amorphous SiO2 with a surface OH concentration of 4.1 × 10¹⁴ cm⁻², etch step (*O)3SiCl + HCl(g) → (*O)2SiCl2 + *OH (HCl breaking the Si-O back bond), Si site with initial Si-O bond lengths of 1.61, 1.62 and 1.64 Å and Si-Cl of 2.04 Å, cleavage of the 1.64 Å bond, 1.45 nm² surface cell | transition-state theory on HSE06-D3(BJ)//r2SCAN+rVV10 (remark: r2SCAN+rVV10 missed its lab check on barriers; one patch of a glass that a learned potential made; one site of one small amorphous model; the reference surface relaxed to a lower form; the surface is metastable, as it has a lower form) | log10 of the rate of crossing the barrier in s⁻¹ (from the gas at 1 Torr, per free site, 25 °C) -13.9 | log10 of the rate of crossing the barrier in s⁻¹ (from the gas at 1 Torr, per free site, 250 °C) -7.1 | log10 of the rate of crossing the barrier in s⁻¹ (from the gas at 1 Torr, per free site, 600 °C) -3.3 | log10 of the rate constant of crossing the barrier in s⁻¹ (from the adsorbed state, 25 °C) -11.3 | log10 of the rate constant of crossing the barrier in s⁻¹ (from the adsorbed state, 250 °C) -1.4 | log10 of the rate constant of crossing the barrier in s⁻¹ (from the adsorbed state, 600 °C) 3.8
dimerized Si(100)-(2×1), θ(H) = 1 ML, one H on every dimer atom, reaction Si-H* + HfCl4 → Si-HfCl3* + HCl (ligand exchange on a hydrogen-ended surface), surface cell area 1.18 nm² | transition-state theory on ωB97M-V//r2SCAN+rVV10 (remark: not checked against measurements; the products lie above the transition state) | log10 of the rate of crossing the barrier in s⁻¹ (from the gas at 1 Torr, per free site, 100 °C) -15.8 | log10 of the rate of crossing the barrier in s⁻¹ (from the gas at 1 Torr, per free site, 200 °C) -12.1 | log10 of the rate of crossing the barrier in s⁻¹ (from the gas at 1 Torr, per free site, 300 °C) -9.6 | log10 of the rate of crossing the barrier in s⁻¹ (from the gas at 1 Torr, per free site, 400 °C) -7.9 | log10 of the rate constant of crossing the barrier in s⁻¹ (from the adsorbed state, 100 °C) -11.4 | log10 of the rate constant of crossing the barrier in s⁻¹ (from the adsorbed state, 200 °C) -6.2
hydrogen-passivated silicon (001) surface with 2×1 periodicity, reaction SiHCl3(g) + H* → SiHCl2* + HCl(g) (exchange with a surface group; the two bonds swap partners) at a surface Ge atom next to Si, surface cell area 2.36 nm² | transition-state theory on HSE06-D3(BJ)//r2SCAN+rVV10 (remark: not checked against measurements) | log10 of the rate of crossing the barrier in s⁻¹ (from the gas at 1 Torr, per free site, 400 °C) -8.2 | log10 of the rate of crossing the barrier in s⁻¹ (from the gas at 1 Torr, per free site, 600 °C) -5.8 | log10 of the rate of crossing the barrier in s⁻¹ (from the gas at 1 Torr, per free site, 800 °C) -4.2 | log10 of the rate of crossing the barrier in s⁻¹ (from the gas at 1 Torr, per free site, 1000 °C) -3.1 | log10 of the rate constant of crossing the barrier in s⁻¹ (from the adsorbed state, 400 °C) 0.0 | log10 of the rate constant of crossing the barrier in s⁻¹ (from the adsorbed state, 600 °C) 3.0